First-principles data

Q: What does r²SCAN give for Gd-doped rocksalt AlN with 25% of the cation sites substituted (zero stress, one Al$_{36}$Gd$_{12}$N$_{48}$ special quasirandom structure (SQS)) (remark: the same calculation in r2SCAN+rVV10 missed its lab check)?
A: The energy relative to the wurtzite phase is 433.9 meV per formula unit.

Q: What does GGA-PBEsol give for AlN in the flat-layer P6_3/mmc-type hexagonal structure (planarity imposed), with Ca on 8.33% and Ta on 4.17% of cation sites (zero stress, one Al$_{42}$Ca$_{4}$Ta$_{2}$N$_{48}$ special quasirandom structure (SQS)) (remark: not checked against measurements)?
A: The energy relative to the wurtzite phase is 148.0 meV per formula unit.

Task: estimate the DFT-LDA result for layered hexagonal (held flat) AlN with La on 16.7% of the cation sites (stress-free, one quasi-random Al40La8N48 cell) (remark: not checked against measurements).
Answer: energy relative to the wurtzite phase 283.3 meV per formula unit

Task: estimate the GGA-PBEsol result for zinc-blende-type GaN alloyed with Y at a cation fraction of 8.33% (zero stress, one Ga$_{44}$Y$_{4}$N$_{48}$ special quasirandom structure (SQS)) (remark: not checked against measurements).
Answer: energy relative to the wurtzite phase 22.9 meV per formula unit

Q: What does r2SCAN+rVV10 give for NaCl-type GaN with 25% Zn and 25% Si substitution on the cation sublattice (zero stress, one Ga$_{24}$Zn$_{12}$Si$_{12}$N$_{48}$ special quasirandom structure (SQS)) (remark: this method missed its lab check)?
A: The energy relative to the wurtzite phase is 802.3 meV per formula unit.

Task: estimate the DFT-LDA result for rock salt Al0.75Sc0.25N with Be on 6.25% of the cation sites and compensating vacancies on 2.08% of the N sites (stress-free, one quasi-random Al33Sc12Be3N47 cell) (remark: the same calculation in r2SCAN+rVV10 missed its lab check).
Answer: energy relative to the wurtzite phase 57.3 meV per formula unit

Task: estimate the GGA-PBEsol result for rs-Al$_{0.75}$Sc$_{0.25}$N with 12.5% Ti and 4.17% charge-compensating vacancies on the cation sites (zero stress, one Al$_{28}$Sc$_{12}$Ti$_{6}$N$_{48}$ special quasirandom structure (SQS)) (remark: the same calculation in r2SCAN+rVV10 missed its lab check).
Answer: energy relative to the wurtzite phase -31.5 meV per formula unit

Q: What does GGA-PBEsol give for B-doped rocksalt AlN with 4.17% of the cation sites substituted (zero stress, one Al$_{46}$B$_{2}$N$_{48}$ special quasirandom structure (SQS)) (remark: the same calculation in r2SCAN+rVV10 missed its lab check)?
A: The energy relative to the wurtzite phase is 264.4 meV per formula unit.

Task: estimate the DFT-LDA result for zinc-blende-type GaN alloyed with Sc at a cation fraction of 25% (zero stress, one Ga$_{36}$Sc$_{12}$N$_{48}$ special quasirandom structure (SQS)) (remark: not checked against measurements).
Answer: energy relative to the wurtzite phase 47.1 meV per formula unit

Task: estimate the HSE06 on r2SCAN+rVV10 geometries result for layered hexagonal (held flat) Al0.75Sc0.25N with Hf on 8.33% of the cation sites and C on 8.33% of the anion sites (stress-free, one quasi-random Al32Sc12Hf4C4N44 cell) (remark: not checked against measurements).
Answer: energy relative to the wurtzite phase 95.7 meV per formula unit

Q: What does r2SCAN+rVV10 give for Yb-doped rocksalt GaN with 8.33% of the cation sites substituted (zero stress, one Ga$_{44}$Yb$_{4}$N$_{48}$ special quasirandom structure (SQS)) (remark: this method missed its lab check)?
A: The energy relative to the wurtzite phase is 744.8 meV per formula unit.

Q: What does DFT-LDA give for AlN:Sc (layered hexagonal, planarity enforced, 50% of cation sites, adjacent (0001) planes filled sequentially) (supercell of Al$_{24}$Sc$_{24}$N$_{48}$, σ$_{ij}$ = 0 for all components) (remark: not checked against measurements)?
A: The energy relative to the wurtzite phase is -70.2 meV per formula unit.